DFT results

Calculations on BaMo2F8 (No. 71) with r2SCAN+U yield an electron effective mass along a of 0.42 m_e, an electron effective mass m_e* along the c direction of 4.2 m_e and an electron effective mass along the b axis of 20 m_e.